Calculated properties

ordered Ge$_{0.5}$Si$_{0.5}$O$_2$ (Cmmm, #65), +1% biaxial strain in the (100) plane by revPBE → calculated bandgap 2.5 eV
CuK$_5$Sb$_2$ (R$\bar{3}$m, #166), +2.4% biaxial strain in the (0001) plane by DFT (PBEsol) (remark: doubtful) → hole effective mass (harmonic mean over directions) 1.007 m₀
ordered Mg$_{0.5}$Zn$_{0.5}$Cu$_3$ (P4/mmm, #123) by PET-OMAD-S (machine-learned potential) → E$_f$ -0.1 eV atom⁻¹
PbGe$_2$Te$_3$ (P$\bar{3}$m1, #164) by PET-MAD-S 1.6 (machine-learned potential) → volume 29 Å3/atom